Calculated properties

formula  system  theory  lattice parameter β of the monoclinic cell [°]  cell volume normalised by the number of cation sites [Å³]
monoclinic (P21/c) HfO2 with Ca on 6.25% of the cation sites and Nb on 12.5% of the cation sites  stress-free, one quasi-random Hf26Nb4Ca2O64 cell  r2SCAN+rVV10  99.2  34.22
monoclinic P21/c phase of ZrO2 with 6.25% of its cations replaced by Al, one adjacent cation plane after another along the c axis of the polar phase, and 1.56% of its O atoms removed for charge neutrality  stress-free, Zr30Al2O63 cell  r2SCAN+rVV10  99.5  34.83
La-doped monoclinic Hf0.25Zr0.75O2 (P21/c) with La on 12.5% of cation sites and charge-compensating vacancies on 3.12% of O sites  stress-free, one quasi-random Zr21Hf7La4O62 cell  r2SCAN+rVV10  98.3  36.19